Task: estimate the SevenNet-l3i5 (machine-learned potential) result for Ge3Si5Sn4 [Cm] (+2% biaxial strain in the (100) plane).
Answer: strain energy 5.522 meV atom⁻¹ and half-trace of the in-plane stress tensor (compression negative) 1.597 GPa

Q: What does PET-MAD-S 1.6 (machine-learned potential) give for MoNTi [I41md] (+2.4% uniaxial strain along [100], other dimensions held)?
A: The strain energy is 9.322 meV atom⁻¹ and the applied uniaxial stress (σ > 0 for tension) is 10.08 GPa.

Q: What does DFT (r2SCAN) give for ordered Mg0.5Zn0.5O [Cmmm] (+1.6% biaxial strain in the (001) plane, other dimensions held)?
A: The strain energy is 4.770 meV atom⁻¹ and the half-trace of the in-plane stress tensor (compression negative) is 3.760 GPa.

Q: What does PW91 give for a 2D form of S2V (-1.2% biaxial strain in its plane)?
A: The strain energy is 3.222 meV atom⁻¹ and the mean in-plane 2D stress (positive = tensile) is -1.389 N/m.

Q: What does PET-OMat-S (machine-learned potential) give for ordered NiGe0.25Si0.75 [R3] (-3% biaxial strain in the (0001) plane, other dimensions held)?
A: The strain energy is 26.55 meV atom⁻¹ and the half-trace of the in-plane stress tensor (compression negative) is -13.04 GPa.

Q: What does DFT-PBE give for cubic perovskite CsF3Pb (+1.5% biaxial strain in the (001) plane, other dimensions held)?
A: The strain energy is 2.298 meV atom⁻¹ and the half-trace of the in-plane stress tensor (compression negative) is 1.357 GPa.

Task: estimate the MACE-MPA-0+D3(BJ) (machine-learned potential) result for ordered W0.25Mo0.75S1.75Te0.25 [P3m1] (+2% biaxial strain in the (0001) plane, other dimensions held).
Answer: strain energy 13.40 meV atom⁻¹ and half-trace of the in-plane stress tensor (compression negative) 5.490 GPa

Task: estimate the DFT (LDA) result for ordered Mg0.5Zn0.5Cl2 [P-4m2] (+1% uniaxial strain along [110]).
Answer: strain energy 0.079 meV atom⁻¹ and applied uniaxial stress (σ > 0 for tension) 0.115 GPa

Q: What does DFT-PBE give for Fe3Ni3Pt [R3m] (-2.4% biaxial strain in the (0001) plane) (remark: doubtful)?
A: The strain energy is 18.57 meV atom⁻¹.

Task: estimate the PBE+D3 result for ilmenite-type BiNaO3 (+5.4% shear strain between [11-20] and [1-100]).
Answer: strain energy 4.904 meV atom⁻¹ and shear stress τ 1.946 GPa

Task: estimate the EAM (force field) result for AlCuPt2 [P4/mmm] (+3% uniaxial strain along [110], other dimensions held) (remark: doubtful: it relaxed to a cell whose proportions differ from the given one's by over 8%).
Answer: strain energy 11.17 meV atom⁻¹ and applied uniaxial stress (σ > 0 for tension) 8.226 GPa

Task: estimate the DFT-PBEsol result for a 2D form of As (-1% biaxial strain in its plane) (remark: doubtful).
Answer: strain energy 2.306 meV atom⁻¹

Q: What does rigid-ion Morse (force field) give for ordered Ba0.5Ca0.5TiO3 [P4/mmm] (-1.6% uniaxial strain along [110])?
A: The strain energy is 2.578 meV atom⁻¹ and the applied uniaxial stress (σ > 0 for tension) is -4.311 GPa.

Task: estimate the PET-MAD-S 1.6 (machine-learned potential) result for La3Ti2AlO9 [P4/mmm] (+2% biaxial strain in the (100) plane).
Answer: strain energy 9.925 meV atom⁻¹ and half-trace of the in-plane stress tensor (compression negative) 6.586 GPa

Task: estimate the PBE+D3(BJ) result for ordered W0.5Mo0.5S1.5Se0.5 [P3m1] (-4.5% uniaxial strain along [0001], other dimensions held).
Answer: strain energy 10.65 meV atom⁻¹ and applied uniaxial stress (σ > 0 for tension) -4.595 GPa

Task: estimate the DFT-PBEsol result for Ba2O6PbZr [P4/mmm] (+1.5% uniaxial strain along [001]).
Answer: strain energy 2.260 meV atom⁻¹ and applied uniaxial stress (σ > 0 for tension) 3.347 GPa

Task: estimate the MACE-MPA-0 (machine-learned potential) result for ordered Sc0.5In0.25Al0.25N [P2/m] (+1.5% uniaxial strain along [001]).
Answer: strain energy 2.505 meV atom⁻¹ and applied uniaxial stress (σ > 0 for tension) 4.800 GPa

Task: estimate the MACE-MPA-0 (machine-learned potential) result for AlBN2 [P3m1] (-3.6% biaxial strain in the (0001) plane, other dimensions held).
Answer: strain energy 39.26 meV atom⁻¹ and half-trace of the in-plane stress tensor (compression negative) -22.65 GPa

Task: estimate the Stillinger-Weber (force field) result for Cd5SSe5Zn [Cm] (+2.4% uniaxial strain along [010], other dimensions held).
Answer: strain energy 4.848 meV atom⁻¹ and applied uniaxial stress (σ > 0 for tension) 2.424 GPa

Task: estimate the SevenNet-0 (machine-learned potential) result for ordered Si0.5Ge0.25Sn0.25 [Pmma] (+1.6% uniaxial strain along [100], other dimensions held).
Answer: strain energy 1.570 meV atom⁻¹ and applied uniaxial stress (σ > 0 for tension) 1.269 GPa

Q: What does GFN1-xTB (tight binding) give for S5SeW3 [Cm] (+1% biaxial strain in the (001) plane)?
A: The strain energy is 2.485 meV atom⁻¹ and the half-trace of the in-plane stress tensor (compression negative) is 2.271 GPa.

Task: estimate the PET-MAD-S 1.6 (machine-learned potential) result for B6La [Pm-3m] (-1% biaxial strain in the (111) plane).
Answer: strain energy 1.508 meV atom⁻¹ and half-trace of the in-plane stress tensor (compression negative) -2.423 GPa

Task: estimate the PET-OMat-S (machine-learned potential) result for wolframite NiO4W (+1.5% biaxial strain in the (001) plane).
Answer: strain energy 4.051 meV atom⁻¹ and half-trace of the in-plane stress tensor (compression negative) 3.724 GPa

Q: What does PET-OMat-S (machine-learned potential) give for O3W [P4/nmm] (-0.75% biaxial strain in the (001) plane)?
A: The strain energy is 2.439 meV atom⁻¹ and the half-trace of the in-plane stress tensor (compression negative) is -3.515 GPa.

Task: estimate the Vashishta (force field) result for β-cristobalite O2Si [I-42d] (+1.5% biaxial strain in the (001) plane, other dimensions held).
Answer: strain energy 1.048 meV atom⁻¹ and half-trace of the in-plane stress tensor (compression negative) 0.758 GPa

Q: What does AM05 give for ordered HgS0.25Se0.75 [P3m1] (+2.4% biaxial strain in the (0001) plane)?
A: The strain energy is 10.62 meV atom⁻¹ and the half-trace of the in-plane stress tensor (compression negative) is 2.453 GPa.

Task: estimate the PET-OMat-S (machine-learned potential) result for La2LuO6Y [Pm] (+1.6% biaxial strain in the (100) plane, other dimensions held).
Answer: strain energy 6.789 meV atom⁻¹ and half-trace of the in-plane stress tensor (compression negative) 4.373 GPa

Q: What does GFN1-xTB (tight binding) give for wurtzite InP [P63mc] (+0.8% uniaxial strain along [1-100])?
A: The strain energy is 0.386 meV atom⁻¹ and the applied uniaxial stress (σ > 0 for tension) is 0.584 GPa.

Task: estimate the rigid-ion Morse (force field) result for AlO3Sc [C2/m] (-2.25% biaxial strain in the (001) plane).
Answer: strain energy 12.79 meV atom⁻¹ and half-trace of the in-plane stress tensor (compression negative) -9.139 GPa

Q: What does PET-OMat-S (machine-learned potential) give for rock-salt SSc (+4.5% biaxial strain in the (111) plane, other dimensions held)?
A: The strain energy is 43.36 meV atom⁻¹ and the half-trace of the in-plane stress tensor (compression negative) is 7.891 GPa.

Task: estimate the rigid-ion Morse (force field) result for ordered Sn0.5Si0.5O2 [P2] (-0.8% biaxial strain in the (100) plane).
Answer: strain energy 0.306 meV atom⁻¹ and half-trace of the in-plane stress tensor (compression negative) -0.408 GPa

Q: What does DFT (r2SCAN) give for Ge2PdRu [Pmn21] (+1.5% biaxial strain in the (100) plane)?
A: The strain energy is 6.463 meV atom⁻¹ and the half-trace of the in-plane stress tensor (compression negative) is 4.576 GPa.